Computed values

| formula | system | functional | remark | energy above the wurtzite phase [meV per formula unit] |
|---|---|---|---|---|
| vacancy-compensated Al-doped zinc-blende ZnO (Al on 8.33% and vacancies on 4.17% of cation sites) | stress-free, one quasi-random Zn42Al4O48 cell | LDA | not checked against measurements | 17.4 |
| (Sr, Si) co-doped layered hexagonal AlN with 8.33% Sr and 8.33% Si on the cation sites, layers held flat | stress-free, one quasi-random Al40Sr4Si4N48 cell | r²SCAN+rVV10 | not checked against measurements | 319.6 |
| rock salt-type AlN:Li,Hf (2.08% Li, 4.17% Hf, relative to all cations) | stress-free, one quasi-random Al45Hf2LiN48 cell | r2SCAN | the same calculation in r2SCAN+rVV10 missed its lab check | 303.8 |
| (Mg, Sn) co-doped layered hexagonal GaN with 25% Mg and 25% Sn on the cation sites, layers held flat | stress-free, one quasi-random Ga24Mg12Sn12N48 cell | HSE06 on r²SCAN+rVV10 geometries | not checked against measurements | 292.7 |
| rock salt-type Al0.67Sc0.33N:Ca,Ti (2.08% Ca, 2.08% Ti, relative to all cations) | stress-free, one quasi-random Al30Sc16TiCaN48 cell | r2SCAN | the same calculation in r2SCAN+rVV10 missed its lab check | 148.4 |
| (Li, Si) co-doped layered hexagonal GaN with 2.08% Li and 4.17% Si on the cation sites, layers held flat | stress-free, one quasi-random Ga45Si2LiN48 cell | r2SCAN | not checked against measurements | 477.1 |
| layered hexagonal ZnO, held flat, with La substituted on 4.17% of cation sites and 2.08% of cation sites left vacant for charge compensation | stress-free, one quasi-random Zn45La2O48 cell | r²SCAN+rVV10 | not checked against measurements | 116.1 |
| vacancy-compensated Ce-doped zinc-blende Zn0.67Mg0.33O (Ce on 2.08% and vacancies on 2.08% of cation sites) | stress-free, one quasi-random Zn30Mg16CeO48 cell | r2SCAN | not checked against measurements | 31.0 |